At the r2SCAN+rVV10 level, amorphous Ge50Se30S20 (remark: a learned potential made the glass) shows a density of 4.383 g/cm³, a Young's modulus of 32.5 GPa, a mean coordination of 2.97, a mean bond length of 2.442 Å and a formation energy of -0.132 eV/atom.

At the r2SCAN+rVV10 level, amorphous 53ZrO2-47HfO2 (mol%) (remark: a learned potential made the glass) shows a density of 7.356 g/cm³, a Young's modulus of 135 GPa, a mean coordination of the cations of 6.46, a mean bond length of 2.120 Å and a formation energy of -3.69 eV/atom.